First-principles data

Formula  Space group  Theory  E_form [eV atom⁻¹]
TiZn2  P-62m  r²SCAN  -0.2
orthorhombic Ta7W  Cmmm, no. 65  SevenNet-l3i5 (machine-learned potential)  0.0